{"formula": "Al on the Si site at the (131) twin boundary in C54 TiSi2", "case": "replacing Si at 1.5 Å from the GB plane, one solute per 0.73 nm² of boundary, axes chosen so that a < b < c", "xc": "r2SCAN", "remark": "not checked against measurements", "segregation energy from a substitutional site in bulk TiSi2 (negative if bound) [eV]": -0.15}